Computed values

Task: estimate the r2SCAN+U result for Lu₂Mo₂O₇ (space group #88).
Answer: percentage of the positive CTE contribution offset by negative-Grüneisen modes at 300 K (r2SCAN+U) 0.00 %

Task: estimate the r2SCAN+U result for Pt₂TiO₆ (space group #60).
Answer: percentage of the positive CTE contribution offset by negative-Grüneisen modes at 300 K (r2SCAN+U) 0.00 % and fully quasiharmonic direction-averaged coefficient of linear thermal expansion at 300 K (r²SCAN+U) 4.2 10⁻⁶/K

Q: What does r2SCAN+U give for Y₄Cr₂TaSbO₁₄ (space group #12)?
A: The percentage of the positive CTE contribution offset by negative-Grüneisen modes at 300 K (r2SCAN+U) is 0.00 %.